First-principles data

Compound, Space group, System, Functional, Remark, Result
triclinic Lu₅GaS₉, P-1, Ga vacancy, r²SCAN with HSE06 band edges, further charges may be stable, unpaired electrons (charge +3) 0.00; unpaired electrons (charge +2) 1; unpaired electrons (charge +1) 0.00; unpaired electrons (charge -1) 0.00; unpaired electrons (charge -3) 0.00
4H-SiC, P6₃mc, F–Mg defect pair (F_C–Mg_Si), r2SCAN, -, "lowest energy found relative to the nearest pair (charge +1, 3.61 Å apart) 1.82 eV"
cubic YbIr₂, Fd-3m, "(311) slab, Yb termination above 3 Ir and, on the other side, Ir termination above Yb", r2SCAN, -, mean surface energy 2.05 J/m²; mean tensile surface stress averaged over directions 2.4 N/m
rhombohedral Sr₂RuIrO₆, R-3, "(0001) slab, Ir termination above SrO₃", r2SCAN, -, work function 4.6 eV
monoclinic GeP, C2/m, "(20-1) surface, ending in P over 2 P, from the bulk band edges", HSE06, -, ionization potential 5.1 eV
tetragonal CuBe₂GaS₄, I-42m, "(101) slab, half a layer of Cu termination above S, from the bulk band edges", HSE06, -, electron affinity 2.8 eV
tetragonal Cs₃NiF₇, P4/mbm, "(110) slab, half a layer of Cs₂F₂ termination above Cs, from the bulk band edges", HSE06, -, ionization potential 7.0 eV
Ca2(Se2O5)(SeO3), P-1, "Na on Ca's site, site 2i at 0.21 0.34 0.04", r²SCAN with HSE06 band edges, -, emission width at 300 K (electron capture at charge 0) 0.71 eV
CoSbS3, Pnma, interstitial Co, HSE06, -, transition level above valence band (+2/+1) 0.36 eV; transition level below conduction band (+2/+1) 0.69 eV
rhombohedral Sc₆NbO₁₂, R-3, "(21-34) slab, O termination above Sc₆NbO₁₀", r2SCAN, -, surface energy 1.1 J/m²
monoclinic Gd₂Ti₄O₁₁, C2/c, "(001) slab, 2 O termination above GdTiO, from the bulk band edges", HSE06, -, ionization potential 7.5 eV
tetragonal BaMo₄O₈(PO₄)₂, I-42m, self-localized electron, r2SCAN, -, trapping energy 0.57 eV; level below conduction band 1.39 eV; distortion energy 0.82 eV